Computed values

* Ga$_{3}$InN$_{4}$ (space group Amm2), (010) biaxial strain, ε = -0.5%: GGA-PBE electron band mass 0.09 m_e
* Sn$_{3}$SiC$_{4}$ (space group P-43m), (001) biaxial strain, ε = +1%: GGA-PBE (remark: doubtful: the k-points may have missed a band edge, or a crossing of bands) electron band mass 0.40 m_e
* Sc$_{2}$Ge$_{2}$Te$_{5}$ (space group P-3m1): GGA-PBE electron band mass 0.46 m_e
* SnGe$_{3}$Se$_{3}$Te (space group Pm): GGA-PBE (remark: doubtful) electron band mass 0.25 m_e
* Al$_{4}$In$_{3}$P$_{4}$As$_{3}$ (space group R3m): GGA-PBE electron band mass 0.09 m_e
* monoclinic bismuth sesquioxide, +3% equibiaxial strain in (010), other strain components zero: GGA-PBEsol electron band mass 0.71 m_e
* Ga3LuO6 (space group Cm): GGA-PBE electron band mass 0.25 m_e
* Zn$_{2}$MgCdSe$_{4}$ (space group P-42m), (110) biaxial strain, ε = +0.8%: GGA-PBE electron band mass 0.11 m_e
* Sn$_{2}$SbTaO$_{6}$ (space group Amm2): r2SCAN+rVV10 electron band mass 0.39 m_e
* In3GaSe4 (space group P3m1), -1% uniaxial strain along [0001]: PBE+D3 (remark: doubtful: the gap is so narrow that the bands may be inverted) electron band mass 0.06 m_e
* Mg$_{2}$GeSiO$_{6}$ (space group R3), (0001) biaxial strain, ε = -1.2%: GGA-PBEsol electron band mass 0.41 m_e
* FeBi$_{2}$ScO$_{6}$ (space group R3), (0001) biaxial strain, ε = -2%: GGA-PBE (remark: doubtful) electron band mass 3.89 m_e
* Zn$_{2}$MgTe$_{3}$ (space group P6$_{3}$mc), lattice parameters set to CdZn$_{2}$Te$_{3}$ values: r²SCAN electron band mass 0.13 m_e
* AlIn$_{2}$P$_{2}$As (space group Imm2): GGA-PBEsol electron band mass 0.08 m_e
* Si$_{5}$GeN$_{8}$ (space group Pm), (100) biaxial strain, ε = -0.8%: GGA-PBEsol (remark: doubtful) electron band mass 0.76 m_e
* Zn$_{2}$SeTe (space group P3m1): AM05 electron band mass 0.11 m_e
* trigonal CdSnPbCl₆ (space group P312): r²SCAN electron band mass 0.39 m_e
* Zn$_{5}$MgO$_{6}$ (space group Cm): GGA-PBEsol electron band mass 0.18 m_e
* Sn$_{3}$SiO$_{8}$ (space group Cmmm): r²SCAN electron band mass 0.25 m_e
* double perovskite NbScBa$_{2}$O$_{6}$ (space group Fm-3m): GGA-PBEsol (remark: doubtful) electron band mass 0.61 m_e
* PtSnS$_{4}$, two-dimensional structure, uniaxial strain of +3% parallel to the shortest primitive vector: r²SCAN electron band mass 0.54 m_e
* AlY$_{2}$InN$_{4}$ (space group P3m1): GGA-PBEsol electron band mass 0.17 m_e
* YNbO4 (space group P21/c): GGA-PBE (remark: doubtful: the differences between the cells may be largely numerical noise or rounding) electron band mass 0.70 m_e
* SnSi$_{7}$C$_{8}$ (space group Cm): GGA-PBEsol (remark: doubtful) electron band mass 0.35 m_e